First-principles data

The vacancy left by removing a top Ni atom (originally bonded to 5 F) and 2 F on NiF₂ surface with (110) orientation (1.20 nm² cell) was studied in RPBE//r2SCAN+rVV10 (remark: not checked against measurements), where its change in energy once the other metal atoms can change sites equals -0.67 eV.

The vacancy left by removing a top Ga atom (originally bonded to 3 F and 2 O) and 3 F on fluorinated β-Ga₂O₃(010) with 11.6×10¹⁴ F/cm² (1.37 nm² cell) was studied in rev-vdW-DF2//r2SCAN+rVV10 (remark: not checked against measurements; the surface is metastable, as it has a lower form), where its change in energy once the other metal atoms can change sites equals -0.94 eV.

The vacancy left by removing a top Al atom (originally bonded to 6 F) and 3 F on sixfold-coordinated site on the α-AlF₃ (011̄2) surface (1.92 nm² cell) was studied in HSE06-D3(BJ)//r2SCAN+rVV10 (remark: not checked against measurements), where its change in energy once the other metal atoms can change sites equals -0.30 eV.

Within ωB97M-V//r2SCAN+rVV10, the vacancy left by removing a top Ga atom (originally bonded to 6 F) and 3 F on GaF₃(011̄2) surface at a six-coordinate site (2.01 nm² cell) (remark: not checked against measurements) is found to have a change in energy once the other metal atoms can change sites of -0.94 eV.

Within r2SCAN+rVV10, the vacancy left by removing a top Mg atom (originally bonded to 5 F) and 2 F on MgF2(110) (1.58 nm² cell) (remark: not checked against measurements) is found to have a change in energy once the other metal atoms can change sites of -1.04 eV.